First-principles data

| compound | case | method | remark | result |
|---|---|---|---|---|
| β-Si3N4(0001) with 6.0 NH2 and 6.0 NH per nm² | Cl atom (bonded to Al; one of 3 alike) of intact adsorbed AlCl3, coverage 0.67 per nm² | PBEsol ΔSCF on r²SCAN+rVV10 geometries | not checked against measurements | Cl 2p3/2 core-level shift with respect to Al-bound Cl in gaseous AlCl3 -3.24 eV |
| hydroxylated monoclinic HfO2(-111), with 2.3 terminal OH and 2.3 bridging OH per nm² | Cl atom (in Cl4Mo; bonded to Mo, and to Hf of the surface; Cl-Mo 2.50 Å, Cl-surface Hf 2.68 Å; one of 2 alike) of the adsorbed product of the step O-H* + MoCl5 → O-MoCl4* + HCl, coverage 0.76 per nm² | HSE06 ΔSCF on r²SCAN+rVV10 geometries | not checked against measurements; the product may have lower forms | Cl 2p3/2 core-level shift with respect to H-bound Cl in gaseous HCl -3.62 eV |
| bare amorphous InGaZnO4 | Cl atom (bonded to Cl, and to Zn of the surface) of intact adsorbed Cl2, coverage 0.86 per nm² | PBEsol ΔSCF on r²SCAN+rVV10 geometries | not checked against measurements; one small patch, and a learned potential made the glass; partly dissociated, with a bond stretched by over 18%; at best metastable, as a reacted form is lower | Cl 2p3/2 XPS chemical shift referenced to the Cl-bonded Cl atom of gas-phase Cl2 -3.29 eV |
| α-cristobalite SiO2(101) surface with 4.9 single silanol groups per nm² | Cl atom (in C2H5Cl3Mo; bonded to Mo; accepting an H bond from O) of the adsorbed product of the step O-MoCl4* + BEt3 → O-MoEtCl3* + BEt2Cl (earlier: MoCl5 binds at O-H and loses Cl as HCl), areal coverage of 0.61 per square nanometer | HSE06 ΔSCF on r²SCAN+rVV10 geometries | not checked against measurements; the product may have lower forms | Cl 2p3/2 core-level shift with respect to H-bound Cl in gaseous HCl -2.12 eV |
| clean Mo(110) | Cl atom (bonded to Hf, and to 2 Mo of the surface) of intact adsorbed HfCl4, areal coverage of 0.89 per square nanometer | r²SCAN ΔSCF on r²SCAN+rVV10 geometries | not checked against measurements | BE(Cl 2p3/2) + Φ(adsorbate-free surface) − BE(Cl 2p3/2, Cl bonded to Hf in HfCl4 gas) -1.94 eV; initial-state contribution to the Cl 2p3/2 core-level shift relative to Cl bonded to Hf in gas-phase HfCl4, with the work function of the adsorbate-free surface added 0.93 eV; Cl 2p3/2 BE shift due to final-state effects, referenced to Cl bound to Hf in HfCl4 vapor (WF of the adsorbate-free surface added to the BE) -2.87 eV |
| Si(100)-2×1 surface saturated with H–Si–Si–NH2 dimers, all oriented the same way within a row | Cl atom (bonded to Al; accepting an H bond from N) of intact adsorbed AlMe2Cl, areal coverage of 0.85 per square nanometer | HSE06 ΔSCF on r²SCAN+rVV10 geometries | not checked against measurements | core-level Cl 2p3/2 binding-energy shift (relative to Cl bonded to Al in gaseous AlMe2Cl) -2.61 eV |
| Ir(111) surface with a 1/4 ML (2×2) oxygen overlayer in fcc hollow sites | Cl atom (bonded to 2 Ir of the surface) of reacted SiCl4 (split into Cl3Si (on Ir and O) and Cl (on Ir)), areal coverage of 0.98 per square nanometer | RPBE ΔSCF on r²SCAN+rVV10 geometries | not checked against measurements; other products may be lower | BE(Cl 2p3/2) + Φ(adsorbate-free surface) − BE(Cl 2p3/2, Cl bonded to Si in SiCl4 gas) -2.95 eV |
| bare Ru(0001) | Cl atom (in Cl3Ti; bonded to Ti, and to 2 Ru of the surface) of the adsorbed product of the step TiCl4 → TiCl3* + Cl*, coverage 0.99 per nm² | r²SCAN ΔSCF on r²SCAN+rVV10 geometries | not checked against measurements; the product may have lower forms | BE(Cl 2p3/2) + Φ(adsorbate-free surface) − BE(Cl 2p3/2, Cl bonded to Ti in TiCl4 gas) -1.84 eV; initial-state contribution to the Cl 2p3/2 core-level shift relative to Cl bonded to Ti in gas-phase TiCl4, with the work function of the adsorbate-free surface added 0.77 eV; Cl 2p3/2 BE shift due to final-state effects, referenced to Cl bound to Ti in TiCl4 vapor (WF of the adsorbate-free surface added to the BE) -2.61 eV |
| clean NiAl(110) slab | Cl atom (in ClSn; bonded to Sn, and to Al of the surface) of reacted SnCl4 (split into Cl3Sn (on Al and Ni) and Cl (on Al and Ni)), areal coverage of 1.08 per square nanometer | RPBE ΔSCF on r²SCAN+rVV10 geometries | not checked against measurements; other products may be lower | BE(Cl 2p3/2) + Φ(adsorbate-free surface) − BE(Cl 2p3/2, Cl bonded to Sn in SnCl4 gas) -3.12 eV |
| bare, unpassivated (-111) surface of the monoclinic polymorph of ZrO2 | Cl atom (bonded to Hf, and to 2 Zr of the surface) of intact adsorbed HfCl4, areal coverage of 0.75 per square nanometer | r²SCAN ΔSCF on r²SCAN+rVV10 geometries | not checked against measurements; partly dissociated, with a bond stretched by over 18% | Cl 2p3/2 core-level shift with respect to Hf-bound Cl in gaseous HfCl4 -2.50 eV; ΔBE_initial(Cl 2p3/2) vs. Cl bonded to Hf in HfCl4(g) -1.02 eV; Cl 2p3/2 core-level shift minus its initial-state part, relative to Cl bonded to Hf in gas-phase HfCl4 -1.48 eV |
| clean Rh(111) | Cl atom (bonded to Ta) of intact adsorbed TaCl5, areal coverage of 1.01 per square nanometer | r²SCAN ΔSCF on r²SCAN+rVV10 geometries | not checked against measurements; a charge-transfer final state, so the main line may lie higher | Cl 2p3/2 binding energy shift relative to Cl bonded to Ta in gas-phase TaCl5 (2.27 Å from its heavy neighbor), with the adsorbate-free surface's work function added -3.38 eV; final-state (screening) part of the Cl 2p3/2 shift (relative to Cl bonded to Ta in gaseous TaCl5, 2.27 Å from its heavy neighbour, after adding the adsorbate-free surface's work function) -1.98 eV |
| amorphous Al2O3 with 7.2 OH per nm² | Cl atom (bonded to Sn; Cl-Sn 2.34 Å; one of 2 alike) of intact adsorbed SnCl4, coverage 0.90 per nm² | r²SCAN ΔSCF on r²SCAN+rVV10 geometries | not checked against measurements; one small patch, and a learned potential made the glass; the surface is metastable, as it has a lower form | Cl 2p3/2 core-level shift with respect to Sn-bound Cl in gaseous SnCl4 -2.84 eV; ΔBE_initial(Cl 2p3/2) vs. Cl bonded to Sn in SnCl4(g) -2.04 eV; Cl 2p3/2 core-level shift minus its initial-state part, relative to Cl bonded to Sn in gas-phase SnCl4 -0.80 eV |
| clean Co(0001) | Cl atom (in Cl3MoO; bonded to Mo, and to 2 Co of the surface) of the adsorbed product of the step MoOCl4 → MoOCl3* + Cl*, areal coverage of 1.19 per square nanometer | RPBE ΔSCF on r²SCAN+rVV10 geometries | not checked against measurements; the product may have lower forms | BE(Cl 2p3/2) + Φ(adsorbate-free surface) − BE(Cl 2p3/2, Cl bonded to Mo in MoOCl4 gas) -2.29 eV |
| bare Cu(111) | Cl atom (bonded to Zr, and to Cu of the surface; one of 4 alike) of intact adsorbed ZrCl4, coverage 1.14 per nm² | r²SCAN ΔSCF on r²SCAN+rVV10 geometries | not checked against measurements | BE(Cl 2p3/2) + Φ(adsorbate-free surface) − BE(Cl 2p3/2, Cl bonded to Zr in ZrCl4 gas) -2.71 eV; initial-state contribution to the Cl 2p3/2 core-level shift relative to Cl bonded to Zr in gas-phase ZrCl4, with the work function of the adsorbate-free surface added -0.20 eV; Cl 2p3/2 BE shift due to final-state effects, referenced to Cl bound to Zr in ZrCl4 vapor (WF of the adsorbate-free surface added to the BE) -2.51 eV |
| bare RuAl(110) | Cl atom (bonded to Al, and to Ru of the surface; one of 2 alike) of intact adsorbed AlMeCl2, coverage 1.00 per nm² | r²SCAN ΔSCF on r²SCAN+rVV10 geometries | not checked against measurements; at best metastable, as a reacted form is lower | core-level Cl 2p3/2 binding-energy shift (relative to Cl bonded to Al in gaseous AlMeCl2, after adding the adsorbate-free surface's work function) -2.40 eV; initial-state part of the Cl 2p3/2 shift (relative to Cl bonded to Al in gaseous AlMeCl2, after adding the adsorbate-free surface's work function) 0.45 eV; final-state (screening) part of the Cl 2p3/2 shift (relative to Cl bonded to Al in gaseous AlMeCl2, after adding the adsorbate-free surface's work function) -2.85 eV |
| clean wz-ZnO(10-10) surface | Cl atom (in Cl3Hf; bonded to Hf) of the adsorbed product of the step HfCl4 → HfCl3* + Cl*, areal coverage of 0.75 per square nanometer | PBEsol ΔSCF on r²SCAN+rVV10 geometries | not checked against measurements; the product may have lower forms | Cl 2p3/2 core-level shift with respect to Hf-bound Cl in gaseous HfCl4 -1.41 eV |
| bare (010) surface of NiSi (space group Pnma, b < a and b < c) | Cl atom (bonded to Ti, and to Si of the surface; one of 2 alike) of intact adsorbed TiCl4, areal coverage of 0.89 per square nanometer | RPBE ΔSCF on r²SCAN+rVV10 geometries | not checked against measurements; the thin slab distorts; the surface is metastable, as it has a lower form; may be in another magnetic state; at best metastable, as a reacted form is lower | BE(Cl 2p3/2) + Φ(adsorbate-free surface) − BE(Cl 2p3/2, Cl bonded to Ti in TiCl4 gas) -2.16 eV |
| clean W(110) | Cl atom (in Cl3MoO; bonded to Mo, and to W of the surface) of the adsorbed product of the step MoOCl4 → MoOCl3* + Cl*, areal coverage of 0.88 per square nanometer | PBEsol ΔSCF on r²SCAN+rVV10 geometries | not checked against measurements; not fully relaxed in its magnetic state; the product may have lower forms | BE(Cl 2p3/2) + Φ(adsorbate-free surface) − BE(Cl 2p3/2, Cl bonded to Mo in MoOCl4 gas) -2.13 eV |